| Formula | Symmetry | Case | Theory | Net spin on the atom (in its Voronoi cell) [electrons] |
|---|---|---|---|---|
| monoclinic HfO2 | P21/c | Nb on Hf's site next to a vacancy of O, charge 0, spin 1/2, on the O site with 4 Hf at a mean 2.20 Å, about C1 symmetry, nucleus: Hf with 6 O at 2.02 to 2.26 Å, 3.33 Å from the atom with the most spin | r²SCAN on HSE06 geometries | 0.001 |
| 4H-silicon carbide | P6_3mc, no. 186 | vanadium-for-Si substitution next to a vacant C site, 4H polytype, charge -2, spin 1/2, on the hexagonal site of C and the quasi-cubic site of Si, about Cs symmetry, nucleus: Si with 4 C at 1.85 to 1.90 Å, 2.99 Å from the atom with the most spin, mean of 2 alike | DD-PBE0 on HSE06 geometries | 0.005 |